Relaxed structures from a DFT study of interstitial H near the interface of orthorhombic HfO2(100) on amorphous SiO2

They can include metastable forms and reference structures, such as a clean host or a free molecule. Learned potentials proposed many of the starting structures, and made any amorphous part.

A periodic cell (HHf50O174Si37, charge +1), relaxed in r2SCAN:
262
Lattice="11.2608 0 0 0.0512 11.2991 0 0 0 25.829" pbc="T T T"
O 9.636 7.989 0.004
O 11.161 10.22 0.025
O 6.7 1.047 0.059
O 9.305 1.885 0.238
O 2.862 6.027 0.167
O 4.923 7.654 0.214
O 0.332 6.774 0.318
O 7.229 8.853 0.251
O 4.853 4.165 0.405
O 2.448 10.928 0.388
Hf 2.384 1.851 0.947
Hf 9.074 4.161 0.973
Hf 1.086 4.975 0.964
Hf 3.537 9.303 1.098
Hf 11.246 8.578 1.192
Hf 4.607 5.896 1.294
Hf 6.798 10.679 1.264
Hf 5.829 2.816 1.371
Hf 8.185 7.398 1.4
Hf 10.436 0.6 1.451
O 8.753 10.718 1.73
O 4.209 1.605 1.776
O 10.855 3.701 1.835
O 6.551 6.19 1.866
O 1.848 8.425 1.889
O 0.95 1.091 2.446
O 7.66 3.319 2.387
O 2.004 3.398 2.426
O 5.303 10.05 2.393
O 8.855 5.595 2.566
O 4.148 7.871 2.64
O 9.88 7.907 2.552
O 6.458 1.017 2.686
O 3.204 5.564 2.658
O 10.991 10.195 2.67
O 0.713 6.114 2.937
O 5.281 3.99 3.024
O 7.467 8.656 2.972
O 3.015 10.67 3.019
O 9.757 1.628 3.094
Hf 4.591 0.513 3.605
Hf 0.256 2.846 3.614
Hf 7.029 5.104 3.644
Hf 2.413 7.3 3.618
Hf 9.236 9.662 3.717
Hf 7.91 1.81 4.007
Hf 3.404 4.061 4.021
Hf 10.265 6.285 4.02
Hf 5.626 8.559 3.964
Hf 1.262 10.835 3.985
O 3.47 1.96 4.446
O 10.289 4.221 4.505
O 5.794 6.496 4.466
O 1.234 8.747 4.493
O 8.051 11.058 4.508
O 0.495 1.288 5.01
O 7.26 3.558 5.033
O 9.518 8.079 5.043
O 5.034 10.318 5.011
O 2.724 5.806 5.112
O 1.658 3.538 5.207
O 8.425 5.808 5.19
O 3.914 8.05 5.234
O 10.664 10.342 5.244
O 6.136 1.296 5.282
O 9.111 2.017 5.742
O 4.643 4.246 5.712
O 0.16 6.508 5.724
O 6.91 8.79 5.674
O 2.444 11.042 5.716
Hf 2.285 1.796 6.27
Hf 9.058 4.072 6.28
Hf 4.543 6.324 6.272
Hf 0.064 8.603 6.262
Hf 6.813 10.858 6.268
Hf 10.31 0.632 6.601
Hf 5.823 2.867 6.65
Hf 8.075 7.399 6.587
Hf 3.629 9.639 6.608
Hf 1.347 5.113 6.656
O 6.388 6.196 7.095
O 1.904 8.512 7.12
O 8.63 10.776 7.145
O 4.103 1.723 7.169
O 10.886 3.946 7.151
O 0.824 1.127 7.579
O 9.857 7.925 7.623
O 5.391 10.197 7.637
O 7.601 3.421 7.692
O 3.14 5.633 7.678
O 8.74 5.659 7.81
O 4.258 7.936 7.833
O 10.989 10.171 7.798
O 6.494 1.148 7.93
O 1.976 3.371 7.907
O 0.757 6.229 8.341
O 7.49 8.515 8.325
O 9.729 1.728 8.412
O 5.229 3.926 8.413
O 3.061 10.767 8.364
Hf 4.72 0.635 8.939
Hf 0.175 2.869 8.931
Hf 6.915 5.192 8.891
Hf 2.493 7.397 8.864
Hf 9.18 9.7 8.86
Hf 1.212 10.783 9.133
Hf 10.159 6.397 9.167
Hf 7.89 1.913 9.328
Hf 3.406 4.018 9.336
Hf 5.672 8.664 9.279
O 1.198 8.725 9.637
O 5.663 6.563 9.667
O 10.262 4.323 9.804
O 8.207 11.203 9.921
O 3.499 1.941 9.959
O 0.611 1.216 10.093
O 2.709 5.81 10.237
O 9.551 8.138 10.212
O 5.118 10.425 10.235
O 10.653 10.34 10.332
O 7.262 3.697 10.384
O 8.367 5.95 10.371
O 3.858 8.16 10.506
O 6.14 1.446 10.585
O 1.584 3.526 10.598
O 6.956 8.907 10.948
O 4.62 4.277 11.039
O 11.248 6.538 11.003
O 9.098 2.19 11.133
O 2.24 10.808 11.098
Hf 4.436 6.374 11.421
Hf 0.124 8.634 11.417
Hf 2.161 1.546 11.491
Hf 9 4.256 11.47
Hf 6.706 10.919 11.637
Hf 9.957 0.408 11.657
Hf 1.222 5.255 11.832
Hf 8.204 7.532 11.824
Hf 5.887 3.037 12.089
O 6.355 6.325 12.137
O 1.816 8.202 12.275
Hf 3.343 9.471 12.273
O 10.808 3.975 12.487
O 8.442 11.02 12.55
O 0.282 1.472 12.602
O 3.005 5.78 12.809
O 3.473 0.996 12.923
O 9.869 8.156 12.865
O 10.976 10.286 12.908
O 8.761 5.782 12.958
O 6.09 1.253 13.095
O 4.6 7.714 13.139
O 5.173 10.342 13.051
O 1.896 3.266 13.234
O 7.458 3.778 13.201
Si 0.28 2.868 13.393
O 7.274 8.233 13.531
O 4.54 3.403 13.574
Si 6.08 7.193 13.551
Si 4.789 0.5 13.747
O 0.794 5.832 13.758
Si 10.321 9.257 13.994
Si 7.803 5.129 14.12
O 2.723 9.847 14.145
Si 2.277 6.1 14.299
Si 3.156 3.489 14.362
O 6.464 5.973 14.598
O 0.326 8.699 14.816
O 10.998 2.694 14.856
Si 1.904 8.901 15.148
O 9.194 9.606 15.105
O 2.879 4.862 15.159
O 2.56 7.416 15.165
O 4.763 0.67 15.376
O 2.837 2.323 15.451
O 8.696 4.97 15.456
O 0.396 0.293 15.944
Si 11.037 1.759 16.171
Si 4.089 1.816 16.337
O 9.499 7.351 16.415
O 5.014 3.16 16.509
O 9.483 1.549 16.581
Si 9.21 8.942 16.596
Si 9.401 5.765 16.689
O 1.838 9.509 16.672
O 10.796 5.011 17.032
Si 0.605 10.454 17.112
O 7.465 3.099 17.248
O 0.557 2.614 17.3
O 7.79 9.153 17.411
O 10.45 9.667 17.378
Si 6.009 3.606 17.699
Si 8.654 2.187 17.803
O 3.688 1.377 17.858
Si 11.053 3.802 18.091
O 6.073 5.178 18.117
O 8.618 5.573 18.079
O 0.954 11.28 18.469
O 7.986 0.988 18.656
O 9.687 3.099 18.666
Si 7.07 8.908 18.866
O 5.556 2.778 19.017
Si 7.323 5.813 18.969
O 5.455 9.057 19.153
Si 4.257 1.867 19.311
O 0.67 4.298 19.328
O 7.305 7.38 19.29
O 1.246 6.887 19.658
Si 8.437 0.091 19.905
O 7.779 9.951 19.895
Si 0.354 10.935 19.923
O 10.064 11.29 19.986
O 4.767 0.586 20.144
O 0.52 9.355 20.075
Si 1.149 5.423 20.346
O 3.282 2.664 20.355
O 7.457 5.056 20.394
O 3.063 8.718 20.366
Si 1.529 8.216 20.544
Si 4.669 8.766 20.563
O 2.627 5.112 20.896
O 0.994 0.464 21.112
O 5.07 4.348 21.185
O 8.045 0.911 21.253
O 5.173 7.419 21.312
Si 3.548 3.909 21.397
O 0.175 5.5 21.645
Si 4.675 0.164 21.701
Si 6.558 4.656 21.663
O 5.04 9.898 21.676
O 1.078 7.917 22.076
Si 7.175 1.701 22.292
O 7.202 3.28 22.264
O 3.268 0.468 22.358
Si 1.69 0.679 22.537
O 5.772 1.017 22.576
O 6.482 5.783 22.818
Si 0.446 6.603 22.808
Si 5.438 7.031 22.868
O 3.364 3.671 22.996
O 1.371 2.152 23.133
H 9.115 1.313 23.493
O 4.062 6.692 23.625
O 1.225 10.897 23.64
O 8.177 1.429 23.721
O 10.343 6.766 23.653
O 6.147 8.237 23.713
O 1.599 6.192 23.847
Si 2.501 2.864 24.113
Si 2.8 6.96 24.643
O 3.304 1.746 24.937
O 2.631 8.49 25.137
Si 10.136 6.444 25.244
Si 5.849 8.69 25.22
Si 1.152 11.061 25.234
Si 7.897 1.944 25.337
O 1.862 3.587 25.474
O 10.625 4.792 25.499
O 7.411 3.437 25.579
O 5.184 10.116 25.609
O 0.579 1.232 25.744
O 8.585 5.9 25.793

A periodic cell (HHf50O174Si37, charge -1), relaxed in r2SCAN:
262
Lattice="11.2608 0 0 0.0512 11.2991 0 0 0 25.829" pbc="T T T"
O 9.674 8.009 0.002
O 6.809 1.131 0.14
O 11.172 10.264 0.055
O 2.897 6.036 0.154
O 4.961 7.667 0.212
O 0.364 6.788 0.326
O 7.263 8.869 0.267
O 9.316 1.992 0.376
O 4.88 4.154 0.424
O 2.468 10.937 0.378
Hf 2.447 1.865 0.929
Hf 1.118 4.97 0.921
Hf 9.104 4.145 0.96
Hf 3.577 9.312 1.054
Hf 11.276 8.605 1.186
Hf 6.837 10.737 1.211
Hf 5.946 2.808 1.325
Hf 4.645 5.89 1.27
Hf 10.449 0.649 1.432
Hf 8.223 7.41 1.397
O 4.269 1.607 1.763
O 8.78 10.721 1.751
O 10.905 3.736 1.857
O 6.579 6.206 1.865
O 1.881 8.451 1.883
O 2.06 3.421 2.417
O 7.706 3.355 2.44
O 5.359 10.089 2.379
O 0.975 1.121 2.451
O 9.92 7.928 2.549
O 8.881 5.622 2.582
O 4.18 7.917 2.634
O 6.503 1.047 2.711
O 3.256 5.601 2.659
O 11.023 10.214 2.679
O 5.322 4.006 3.034
O 0.753 6.142 2.954
O 7.511 8.627 3.011
O 3.046 10.701 3.024
O 9.799 1.641 3.135
Hf 4.628 0.542 3.577
Hf 0.296 2.869 3.602
Hf 7.051 5.124 3.634
Hf 2.443 7.328 3.597
Hf 9.26 9.688 3.699
Hf 5.657 8.589 3.942
Hf 7.946 1.839 4.008
Hf 3.452 4.081 3.996
Hf 10.294 6.303 4.004
Hf 1.288 10.864 3.966
O 3.5 1.979 4.447
O 10.319 4.241 4.519
O 5.812 6.521 4.473
O 1.266 8.77 4.499
O 8.082 11.076 4.524
O 0.527 1.31 5.017
O 9.548 8.1 5.042
O 5.064 10.343 5.004
O 7.286 3.585 5.056
O 2.753 5.831 5.107
O 1.69 3.562 5.203
O 8.449 5.832 5.2
O 3.939 8.079 5.232
O 10.687 10.364 5.247
O 6.165 1.321 5.295
O 4.666 4.269 5.721
O 0.181 6.53 5.733
O 6.928 8.812 5.688
O 2.465 11.063 5.722
O 9.134 2.043 5.765
Hf 0.086 8.623 6.246
Hf 2.309 1.817 6.255
Hf 9.082 4.099 6.274
Hf 4.566 6.35 6.253
Hf 6.837 10.879 6.257
Hf 10.338 0.65 6.59
Hf 5.851 2.891 6.641
Hf 1.373 5.134 6.638
Hf 8.099 7.421 6.573
Hf 3.653 9.662 6.59
O 6.408 6.221 7.099
O 1.923 8.536 7.125
O 4.125 1.746 7.17
O 10.908 3.971 7.158
O 8.649 10.802 7.156
O 0.844 1.15 7.577
O 9.875 7.949 7.625
O 5.405 10.222 7.631
O 7.622 3.445 7.702
O 3.157 5.658 7.676
O 8.758 5.681 7.816
O 4.276 7.96 7.832
O 11.007 10.189 7.797
O 6.514 1.169 7.937
O 1.997 3.391 7.9
O 0.773 6.246 8.343
O 7.508 8.539 8.332
O 9.748 1.748 8.421
O 5.245 3.951 8.412
O 3.078 10.786 8.367
Hf 4.732 0.66 8.927
Hf 0.191 2.892 8.919
Hf 6.927 5.217 8.883
Hf 2.505 7.419 8.854
Hf 9.199 9.719 8.852
Hf 1.228 10.798 9.125
Hf 10.176 6.416 9.162
Hf 7.909 1.934 9.32
Hf 3.419 4.048 9.317
Hf 5.686 8.687 9.267
O 1.204 8.737 9.64
O 5.672 6.589 9.666
O 10.271 4.339 9.811
O 8.232 11.223 9.937
O 3.513 1.968 9.957
O 0.626 1.232 10.079
O 2.712 5.831 10.233
O 9.559 8.155 10.213
O 5.137 10.447 10.222
O 10.666 10.357 10.333
O 7.268 3.714 10.378
O 8.374 5.968 10.372
O 3.864 8.187 10.507
O 6.152 1.463 10.58
O 1.587 3.546 10.587
O 4.629 4.31 11.019
O 11.251 6.552 11.007
O 6.962 8.927 10.952
O 9.099 2.208 11.14
O 2.241 10.823 11.095
Hf 4.438 6.4 11.413
Hf 0.122 8.651 11.416
Hf 2.155 1.574 11.473
Hf 9 4.274 11.47
Hf 6.705 10.937 11.633
Hf 9.944 0.418 11.655
Hf 1.218 5.261 11.835
Hf 8.204 7.544 11.822
Hf 5.885 3.051 12.06
O 6.355 6.342 12.132
O 1.813 8.223 12.279
Hf 3.33 9.492 12.279
O 10.79 3.988 12.507
O 0.283 1.485 12.585
O 8.432 11.046 12.564
O 2.996 5.81 12.798
O 3.465 1.013 12.895
O 9.872 8.158 12.86
O 10.955 10.295 12.913
O 8.751 5.791 12.965
O 5.165 10.357 13.037
O 6.072 1.273 13.089
O 4.6 7.725 13.144
O 1.858 3.315 13.216
O 7.446 3.785 13.178
Si 0.251 2.865 13.407
O 4.525 3.448 13.52
O 7.272 8.244 13.528
Si 6.081 7.203 13.55
Si 4.77 0.515 13.731
O 0.791 5.867 13.755
Si 10.314 9.254 14.001
Si 7.792 5.121 14.118
O 2.712 9.873 14.152
Si 3.147 3.546 14.311
Si 2.273 6.146 14.293
O 6.462 5.98 14.593
O 10.909 2.629 14.843
O 0.328 8.704 14.809
O 2.892 4.905 15.137
O 9.177 9.559 15.108
O 2.558 7.454 15.169
Si 1.893 8.939 15.172
O 2.807 2.359 15.346
O 4.699 0.663 15.351
O 8.671 4.903 15.449
O 0.331 0.264 15.938
Si 10.97 1.727 16.196
Si 4.01 1.834 16.279
O 9.469 7.28 16.4
O 5.027 3.1 16.482
Si 9.185 8.872 16.596
O 9.454 1.484 16.706
Si 9.353 5.698 16.703
O 1.806 9.541 16.693
O 10.763 4.981 17.053
Si 0.538 10.452 17.14
O 0.538 2.614 17.262
O 7.439 2.943 17.399
O 7.765 9.058 17.39
O 10.425 9.591 17.371
O 3.4 1.456 17.72
Si 5.956 3.424 17.779
Si 8.661 2.089 17.988
Si 11.053 3.774 18.113
O 8.538 5.463 18.054
O 6.016 4.986 18.234
O 0.726 0.034 18.478
O 9.722 3.069 18.738
O 8.059 0.94 18.927
Si 7.085 8.8 18.869
O 5.394 2.487 18.962
Si 7.286 5.671 19.027
O 5.47 8.976 19.1
Si 3.978 1.746 19.227
O 0.712 4.28 19.312
O 7.274 7.255 19.261
O 1.265 6.853 19.646
O 4.014 0.277 19.868
O 7.826 9.793 19.894
O 0.632 9.34 19.991
Si 0.325 10.908 19.978
O 10.041 11.134 20.219
Si 8.449 11.263 20.185
O 3.181 2.672 20.319
O 7.499 4.945 20.448
Si 1.181 5.396 20.351
O 3.123 8.621 20.383
Si 1.579 8.182 20.523
Si 4.726 8.756 20.547
O 2.65 5.104 20.919
O 1.051 0.44 21.107
O 5.088 4.337 21.093
O 5.26 7.437 21.325
Si 4.537 0.192 21.417
Si 3.589 3.876 21.359
O 7.917 0.542 21.571
O 5.586 1.367 21.561
O 0.194 5.487 21.642
O 5.11 9.967 21.55
Si 6.571 4.484 21.709
O 1.076 7.915 22.049
O 7.128 3.146 22.35
O 3.296 0.364 22.427
Si 1.727 0.645 22.543
Si 7.002 1.491 22.566
O 6.466 5.69 22.816
Si 0.464 6.602 22.793
Si 5.497 6.982 22.858
O 3.425 3.663 22.974
O 1.441 2.129 23.134
O 4.095 6.707 23.612
H 6.197 0.87 23.652
O 8.357 1.573 23.745
O 10.372 6.771 23.655
O 6.218 8.176 23.724
O 1.217 10.888 23.654
O 1.622 6.21 23.84
Si 2.567 2.855 24.085
Si 2.837 6.964 24.622
O 3.368 1.764 24.951
O 2.665 8.491 25.135
Si 8.009 1.986 25.206
Si 10.17 6.456 25.245
Si 5.901 8.688 25.204
Si 1.156 11.094 25.233
O 1.913 3.597 25.447
O 10.663 4.803 25.5
O 7.452 3.466 25.648
O 5.226 10.117 25.585
O 0.617 1.267 25.76
O 8.628 5.919 25.804

A periodic cell (HHf50O174Si37, charge -1), relaxed in r2SCAN:
262
Lattice="11.2608 0 0 0.0512 11.2991 0 0 0 25.829" pbc="T T T"
O 9.646 7.959 0.028
O 11.176 10.202 0.042
O 6.389 1.18 0.108
O 2.865 6.011 0.161
O 4.92 7.626 0.205
O 0.338 6.744 0.33
O 7.22 8.812 0.308
O 9.282 1.913 0.399
O 4.867 4.173 0.389
O 2.46 10.916 0.391
Hf 2.413 1.832 0.945
Hf 9.056 4.049 0.904
Hf 1.078 4.942 0.96
Hf 3.58 9.305 1.088
Hf 6.86 10.776 1.115
Hf 11.272 8.556 1.197
Hf 5.911 2.829 1.312
Hf 4.616 5.874 1.29
Hf 10.423 0.578 1.443
Hf 8.207 7.361 1.424
O 4.213 1.631 1.806
O 10.869 3.681 1.848
O 6.554 6.171 1.869
O 1.88 8.412 1.891
O 8.752 10.657 1.868
O 5.401 10.053 2.347
O 0.959 1.074 2.445
O 7.685 3.341 2.449
O 2.021 3.386 2.439
O 8.868 5.589 2.583
O 4.178 7.881 2.646
O 9.923 7.891 2.567
O 6.512 1.028 2.685
O 3.208 5.564 2.658
O 11.029 10.163 2.686
O 5.291 4.021 3.041
O 0.732 6.104 2.955
O 3.059 10.652 3.011
O 9.788 1.597 3.142
O 7.526 8.507 3.082
Hf 4.645 0.512 3.553
Hf 0.267 2.83 3.6
Hf 7.048 5.1 3.634
Hf 2.436 7.293 3.606
Hf 9.243 9.65 3.713
Hf 5.663 8.563 3.939
Hf 7.932 1.81 4.006
Hf 3.436 4.043 3.998
Hf 10.272 6.272 4.006
Hf 1.291 10.825 3.963
O 3.501 1.936 4.458
O 10.309 4.206 4.524
O 5.802 6.492 4.488
O 1.266 8.738 4.505
O 8.073 11.047 4.548
O 0.527 1.271 5.014
O 5.063 10.318 5.001
O 7.278 3.556 5.063
O 2.752 5.796 5.112
O 9.549 8.059 5.069
O 1.681 3.525 5.217
O 8.442 5.8 5.21
O 3.933 8.05 5.238
O 6.158 1.297 5.29
O 10.687 10.33 5.25
O 4.654 4.234 5.732
O 0.184 6.495 5.735
O 6.918 8.787 5.714
O 2.461 11.025 5.724
O 9.132 2.014 5.77
Hf 2.314 1.782 6.25
Hf 4.57 6.319 6.249
Hf 0.087 8.589 6.247
Hf 9.081 4.068 6.276
Hf 6.836 10.854 6.259
Hf 10.338 0.62 6.585
Hf 5.849 2.866 6.641
Hf 1.375 5.103 6.64
Hf 8.1 7.395 6.577
Hf 3.659 9.631 6.587
O 6.408 6.19 7.109
O 1.928 8.506 7.129
O 4.127 1.718 7.179
O 10.909 3.943 7.165
O 8.65 10.776 7.167
O 0.843 1.125 7.58
O 9.878 7.925 7.638
O 5.406 10.197 7.643
O 7.623 3.419 7.711
O 3.16 5.63 7.684
O 8.764 5.656 7.821
O 4.283 7.934 7.839
O 11.014 10.162 7.799
O 6.517 1.145 7.942
O 2.002 3.363 7.914
O 0.78 6.223 8.349
O 7.514 8.511 8.348
O 9.752 1.722 8.431
O 5.252 3.924 8.425
O 3.082 10.764 8.371
Hf 4.735 0.633 8.929
Hf 0.196 2.866 8.92
Hf 6.934 5.194 8.885
Hf 2.512 7.394 8.85
Hf 9.205 9.697 8.853
Hf 1.232 10.78 9.12
Hf 10.182 6.398 9.161
Hf 7.911 1.915 9.322
Hf 3.425 4.024 9.32
Hf 5.691 8.667 9.271
O 1.22 8.721 9.645
O 5.68 6.565 9.677
O 10.282 4.321 9.812
O 8.239 11.204 9.944
O 3.525 1.943 9.968
O 0.64 1.212 10.09
O 2.729 5.811 10.241
O 9.572 8.137 10.223
O 5.143 10.427 10.238
O 10.676 10.338 10.33
O 7.279 3.698 10.393
O 8.385 5.952 10.373
O 3.876 8.165 10.517
O 6.163 1.447 10.594
O 1.601 3.526 10.6
O 4.636 4.282 11.044
O 11.268 6.538 11.008
O 6.969 8.909 10.963
O 9.113 2.194 11.143
O 2.261 10.806 11.102
Hf 4.455 6.377 11.418
Hf 0.142 8.635 11.412
Hf 2.179 1.548 11.481
Hf 9.02 4.258 11.464
Hf 9.962 0.407 11.646
Hf 6.724 10.921 11.636
Hf 1.243 5.252 11.825
Hf 8.22 7.533 11.819
Hf 5.903 3.036 12.076
O 6.373 6.326 12.141
O 1.829 8.207 12.288
Hf 3.356 9.471 12.27
O 10.823 3.979 12.49
O 0.294 1.472 12.595
O 8.456 11.026 12.564
O 3.018 5.787 12.81
O 3.482 0.996 12.925
O 9.882 8.159 12.866
O 10.991 10.29 12.902
O 8.775 5.782 12.956
O 6.1 1.255 13.1
O 4.617 7.711 13.148
O 5.185 10.342 13.054
O 1.909 3.271 13.228
O 7.468 3.775 13.201
Si 0.295 2.867 13.386
O 7.294 8.228 13.541
O 4.551 3.404 13.569
Si 6.098 7.192 13.553
Si 4.798 0.501 13.745
O 0.806 5.834 13.756
Si 10.331 9.265 13.987
Si 7.814 5.126 14.112
O 2.737 9.847 14.153
Si 2.287 6.106 14.297
Si 3.17 3.493 14.354
O 6.476 5.969 14.599
O 0.332 8.706 14.814
O 11.02 2.696 14.853
O 9.202 9.627 15.091
O 2.893 4.866 15.154
O 2.56 7.419 15.172
Si 1.908 8.909 15.153
O 4.762 0.666 15.375
O 2.838 2.325 15.437
O 8.712 4.97 15.444
O 0.4 0.304 15.958
Si 11.042 1.772 16.177
Si 4.085 1.817 16.329
O 9.48 7.367 16.398
O 5.017 3.157 16.48
O 9.486 1.569 16.572
Si 9.193 8.961 16.583
Si 9.397 5.78 16.678
O 1.831 9.517 16.677
O 10.796 5.035 17.027
Si 0.596 10.461 17.127
O 7.462 3.101 17.231
O 0.556 2.638 17.302
O 7.763 9.188 17.369
O 10.441 9.668 17.367
Si 6.005 3.607 17.678
O 3.673 1.394 17.846
Si 8.647 2.188 17.802
Si 11.042 3.823 18.092
O 6.059 5.187 18.061
O 8.604 5.582 18.056
O 0.929 11.283 18.485
O 7.983 0.984 18.634
O 9.677 3.116 18.653
Si 7.042 8.944 18.835
Si 7.295 5.835 18.928
O 5.541 2.791 18.992
O 5.429 9.09 19.141
O 7.27 7.405 19.207
Si 4.248 1.874 19.307
O 0.65 4.332 19.325
O 1.258 6.91 19.673
Si 8.395 0.118 19.934
O 7.774 9.954 19.861
Si 0.315 10.947 19.944
O 9.978 0 19.976
O 4.735 0.58 20.115
O 0.504 9.365 20.085
O 3.276 2.683 20.342
O 7.426 5.11 20.352
Si 1.131 5.446 20.36
O 3.058 8.752 20.39
Si 1.527 8.241 20.567
Si 4.67 8.812 20.576
O 2.591 5.107 20.923
O 0.959 0.475 21.124
O 5.04 4.413 21.134
O 7.938 0.909 21.232
O 5.178 7.458 21.308
Si 3.548 3.919 21.398
Si 6.546 4.653 21.625
O 0.143 5.534 21.642
Si 4.692 0.213 21.7
O 5.066 9.94 21.674
O 7.191 3.295 22.147
O 1.067 7.934 22.093
O 3.247 0.457 22.316
Si 7.226 1.717 22.409
Si 1.68 0.68 22.542
O 5.73 1.107 22.545
O 6.473 5.78 22.785
Si 0.438 6.615 22.824
Si 5.445 7.033 22.858
O 3.388 3.666 22.996
O 1.388 2.159 23.131
O 4.059 6.707 23.606
O 1.244 10.891 23.649
O 8.103 1.526 23.726
O 10.342 6.763 23.675
O 6.182 8.203 23.723
O 1.604 6.191 23.84
Si 2.521 2.852 24.111
Si 2.807 6.953 24.647
O 3.307 1.723 24.932
O 2.626 8.479 25.145
Si 5.875 8.653 25.23
Si 1.153 11.056 25.24
Si 7.903 1.618 25.32
Si 10.131 6.41 25.263
H 8.199 0.018 25.453
O 1.887 3.574 25.476
O 10.637 4.763 25.493
O 5.187 10.077 25.562
O 7.457 3.262 25.66
O 0.583 1.219 25.757
O 8.584 5.864 25.795
